Calculated properties

Calculations on SrYSe2F (P4/nmm) with PET-MAD-S 1.6+D3(BJ) (machine-learned potential) yield a lowest optical phonon at the zone centre (negative if imaginary) of 12.43 cm⁻¹.